Simulation summary

We ran PBEsol on HSE06 geometries on N on O's site in monoclinic ZrO2 (space group P21/c) (charge +2, spin 1/2, on the O site with 3 Zr at a mean 2.09 Å, about C1 symmetry, nucleus: Zr with 7 O at 2.07 to 2.30 Å, 3.13 Å from the atom with the most spin) (remark: the isotropic part lacks core polarization) and found that its anisotropic component (A∥ − A_iso)/2 of the ⁹¹Zr hyperfine tensor is -2.28 MHz.
When F on O's site next to interstitial H in HfZrO4 (space group Pc) (polar orthorhombic phase, Hf and Zr in alternate (001) planes, charge -1, spin 1/2, on the O site with 1 Hf and 2 Zr at a mean 2.11 Å, about C1 symmetry, nucleus: Zr with 6 O at 2.12 to 2.48 Å, 1 F at 2.15 Å and 1 H at 2.16 Å, with the most spin) is calculated with HSE06 (remark: hardly checked against measurements for such a metal; this charge is never the stable one; the orbital term is left out, and may be large; the isotropic part lacks core polarization), the anisotropic component (A∥ − A_iso)/2 of the ⁹¹Zr hyperfine tensor is -11.8 MHz.